## bare cubic TaN(100), distorted, surface Ta atom (bonded to 5 N, and to C of the adsorbate; 2.6 Å below the adsorbate-free surface's top heavy atom) beside reacted CF (split into C (on N and Ta) and F (on Ta)), coverage 0.65 per nm²
r2SCAN+rVV10 results
remark: the thin slab distorts; the surface is metastable, as it has a lower form; other products may be lower
smallest bond length d(Ta–N): 2.18 angstrom
max. Ta-N bond distance: 2.34 angstrom
tantalum–carbon bond distance to the adsorbate: 2.75 angstrom